When a (100)-oriented In$_2$PSb surface (space group C2) (17.5 Å film) is calculated with vdW-DF3-opt2 (remark: doubtful: it includes the strain energy of another functional's geometry), the surface energy γ is 0.61 J/m2. When Mn2 Si2 Y1(100) surface (space group I4/mmm, No. 139) (film thickness 3.8 Å) is calculated with TM (remark: doubtful: it includes the strain energy of another functional's geometry), the surface energy γ is 2.41 J/m2. When a (11-20)-oriented YSeF surface (space group P6$_3$/mmc) (7.9 Å film) is calculated with PBEsol, the surface energy γ is 0.72 J/m2. When a (110)-oriented AgAuSn surface (space group F-43m) (11.3 Å film) is calculated with PBEsol, the surface energy γ is 0.81 J/m2. We ran LDA on the (010) surface of CuVO3 (space group Cm) (11.0 Å film) (remark: doubtful: it includes the strain energy of another functional's geometry) and found that its surface energy γ is 1.03 J/m2. We ran PBEsol on the (100) surface of Fr2AsOF5 (space group I4mm) (9.5 Å film) (remark: doubtful: the cell isn't fully relaxed) and found that its surface energy γ is 0.13 J/m2. We ran HSE06 on a (100)-oriented YNi$_2$Al$_2$ surface (space group I4/mmm) (7.9 Å film) (remark: doubtful: it includes the strain energy of another functional's geometry) and found that its surface energy γ is 1.57 J/m2. We ran HISS+SOC on the (110) surface of Pb4SnS5 (space group C2/m) (7.8 Å film) (remark: doubtful: it includes the strain energy of another functional's geometry) and found that its surface energy γ is 0.24 J/m2. We ran r2SCAN on the (10-10) surface of Ti2GaC MAX phase (space group P63/mmc) (10.5 Å film) and found that its surface energy γ is 2.75 J/m2. We ran HISS on a (110)-oriented Sr$_2$RuH$_6$ surface (space group Fm-3m) (5.3 Å film) (remark: doubtful: it includes the strain energy of another functional's geometry) and found that its surface energy γ is 0.72 J/m2. We ran r2SCAN on a (10-10)-oriented Sc$_4$Au$_3$Ge surface (space group R-3m) (4.1 Å film) and found that its surface energy γ is 1.29 J/m2. We ran PBEsol on a (010)-oriented Ag$_2$GeSTe$_2$ surface (space group Cmc2$_1$) (7.3 Å film) and found that its surface energy γ is 0.16 J/m2. When a (100)-oriented Ti$_2$VSi$_2$ surface (space group P4/mbm) (9.6 Å film) is calculated with PBEsol, the surface energy γ is 2.85 J/m2. We ran r²SCAN+rVV10 on a (100)-oriented Y$_2$AuSi$_2$ surface (space group P4/mbm) (6.8 Å film) (remark: doubtful: it includes the strain energy of another functional's geometry) and found that its surface energy γ is 1.47 J/m2. When a (110)-oriented YScPt$_2$ surface (space group Fm-3m) (4.8 Å film) is calculated with HSEsol (remark: doubtful: it includes the strain energy of another functional's geometry), the surface energy γ is 1.12 J/m2. We ran HSE06 on a (11-20)-oriented Zr$_4$ZnInC$_2$ surface (space group P-6m2) (5.0 Å film) (remark: doubtful: it includes the strain energy of another functional's geometry) and found that its surface energy γ is 2.06 J/m2.